Computed values

| crystal | symmetry | theory | remark | formation energy from the elements [eV/atom] |
|---|---|---|---|---|
| Ca2IrRhSi2 | P2_1/m | TM | doubtful: it includes the strain energy of another functional's geometry | -0.82 |